| formula | space group | case | theory | remark | result |
|---|---|---|---|---|---|
| cadmium metastannate | P2<sub>1</sub>/m | - | LDA | - | formation enthalpy -1.50 eV atom⁻¹ |
| Ta<sub>3</sub>N<sub>2</sub> | R-3c | - | LDA | - | V/N 12.0 Å³ per atom |
| ordered CaI<sub>1.25</sub>Cl<sub>0.75</sub> | Cm | - | HSE06+D3(BJ) | doubtful | electron effective mass m* 0.75 mₑ |
| FrTl2NbS4 | I-42m | -0.8% uniaxial strain along [110] | r2SCANh | - | theoretical VBM–CBM gap 3.42 eV |
| ordered Sn<sub>0.4</sub>Ge<sub>0.2</sub>Si<sub>0.4</sub> | R-3m | +0.8% biaxial strain in the (0001) plane | PET-MAD-S 1.6 (machine-learned potential) | - | V/N 26.5 Å³ per atom |
| LiTlBr<sub>2</sub> | Cmcm | - | HSE06 | - | V/N 30.7 Å³ per atom |
| ScHfCuZn | P4mm | - | optB88-vdW | - | theoretical VBM–CBM gap 0.00 eV |
| Al<sub>4</sub>N<sub>3</sub>As | Pmm2 | - | r²SCAN | - | V/N 12.6 Å³ per atom |